{"compound": "Bi₂CuNiMn₂", "space_group": "No. 115", "method": "SevenNet-0 (machine-learned potential)", "shear modulus (Hill average) [GPa]": 21.15, "Young's modulus (Hill average) [GPa]": 58.48, "elastic constant C11 [GPa]": 112.3, "elastic constant C12 [GPa]": 69.34, "elastic constant C13 [GPa]": 67.96, "elastic constant C33 [GPa]": 113.0}
{"compound": "ordered YTa₀.₅Nb₀.₅O₄", "space_group": "No. 2", "system": "(2,2) superlattice", "method": "MACE-MPA-0 (machine-learned potential)", "shear modulus (Hill average) [GPa]": 61.17, "Young's modulus (Hill average) [GPa]": 159.8, "Poisson's ratio (Hill average)": 0.306, "longitudinal speed of sound in a polycrystal [km/s]": 5.896, "transverse speed of sound in a polycrystal [km/s]": 3.114, "elastic Debye temperature [K]": 444.1}
{"compound": "ordered Ba₀.₅Sr₀.₅Al₄", "space_group": "No. 129", "system": "(2,2) superlattice", "method": "PET-OMAD-S (machine-learned potential)", "shear modulus (Hill average) [GPa]": 13.96, "Young's modulus (Hill average) [GPa]": 38.37}
{"compound": "MgHgTe2", "space_group": "P3m1", "method": "SevenNet-0+D3(BJ) (machine-learned potential)", "shear modulus (Hill average) [GPa]": 8.75, "Young's modulus (Hill average) [GPa]": 24.46, "elastic constant C11 [GPa]": 52.29, "elastic constant C12 [GPa]": 36.28, "elastic constant C13 [GPa]": 31.37, "elastic constant C33 [GPa]": 56.51}
{"compound": "AlCuAg₂", "space_group": "No. 123", "method": "PET-OMAD-S (machine-learned potential)", "shear modulus (Hill average) [GPa]": 35.75, "Young's modulus (Hill average) [GPa]": 97.50, "elastic constant C11 [GPa]": 144.6, "elastic constant C12 [GPa]": 109.2, "elastic constant C13 [GPa]": 107.6, "elastic constant C33 [GPa]": 136.7}
{"compound": "ordered Ba₀.₅Sr₀.₅PtAs₀.₅P₀.₅", "space_group": "No. 164", "system": "(2,2) superlattice", "method": "PET-OMat-S (machine-learned potential)", "shear modulus (Hill average) [GPa]": 26.04, "Young's modulus (Hill average) [GPa]": 69.89, "elastic constant C11 [GPa]": 130.0, "elastic constant C12 [GPa]": 84.79, "elastic constant C13 [GPa]": 42.11, "elastic constant C33 [GPa]": 92.39}
{"compound": "Au₂SrEuAs₂", "space_group": "No. 164", "method": "PET-OMat-S (machine-learned potential)", "shear modulus (Hill average) [GPa]": 28.91, "Young's modulus (Hill average) [GPa]": 74.24, "elastic constant C11 [GPa]": 122.5, "elastic constant C12 [GPa]": 53.89, "elastic constant C13 [GPa]": 33.16, "elastic constant C33 [GPa]": 65.30}
{"compound": "In3PAs2", "space_group": "Imm2", "method": "SevenNet-l3i5 (machine-learned potential)", "shear modulus (Hill average) [GPa]": 24.77, "Young's modulus (Hill average) [GPa]": 63.86, "highest zone-centre vibration of the computed cell [cm⁻¹]": 306.6, "Poisson's ratio (Hill average)": 0.289, "Vickers hardness (empirical estimate) [GPa]": 3.740, "longitudinal speed of sound in a polycrystal [km/s]": 4.052}
{"compound": "Ga4PAsSb2", "space_group": "Cm", "method": "PET-OMat-S (machine-learned potential)", "shear modulus (Hill average) [GPa]": 32.10, "Young's modulus (Hill average) [GPa]": 80.05, "Poisson's ratio (Hill average)": 0.247, "Vickers hardness (empirical estimate) [GPa]": 4.847, "longitudinal speed of sound in a polycrystal [km/s]": 4.375, "transverse speed of sound in a polycrystal [km/s]": 2.536}
{"compound": "ordered Al₀.₅Ga₀.₅P₀.₂₅As₀.₅Sb₀.₂₅", "space_group": "No. 38", "system": "(1,1) superlattice", "method": "GGA-PBE", "shear modulus (Hill average) [GPa]": 38.03, "Young's modulus (Hill average) [GPa]": 94.58, "highest zone-centre vibration of the computed cell [cm⁻¹]": 366.8, "Poisson's ratio (Hill average)": 0.244, "Vickers hardness (empirical estimate) [GPa]": 5.742, "longitudinal speed of sound in a polycrystal [km/s]": 5.163}
{"compound": "cubic BaCl₂", "space_group": "No. 225", "method": "r²SCAN", "shear modulus (Hill average) [GPa]": 13.00, "Young's modulus (Hill average) [GPa]": 34.40, "elastic constant C11 [GPa]": 55.71, "elastic constant C12 [GPa]": 20.73, "elastic constant C44 [GPa]": 10.64, "Poisson's ratio (Hill average)": 0.323}
{"compound": "Cu₂Ni₄PtCo", "space_group": "No. 156", "system": "(1,1) superlattice", "method": "EAM (force field)", "shear modulus (Hill average) [GPa]": 59.13, "Young's modulus (Hill average) [GPa]": 157.0, "elastic constant C11 [GPa]": 256.1, "elastic constant C12 [GPa]": 138.1, "elastic constant C13 [GPa]": 85.00, "elastic constant C33 [GPa]": 245.5}